Computed values

(100)-oriented Pd4Au4Ag surface in I4/mmm, thickness t = 8.4 Å by HSE06 (remark: doubtful: it includes the strain energy of another functional's geometry) → surface formation energy 1.36 J m-2